Calculated properties

Formula & System & Theory & Remark & Quadrupole coupling C_Q of ¹⁷O [MHz] \\
\hline
amorphous phase of InGaZnO₄ (270 K/ps quench) & O atom (bonded to 1 In, 1 Ga and 1 Zn at 1.83 to 2.16 Å), no defects, quench #4 & HSE06 on r2SCAN geometries & such values missed their lab check; a learned potential made the glass; the sign means little, as η is near 1 & -4.83 \\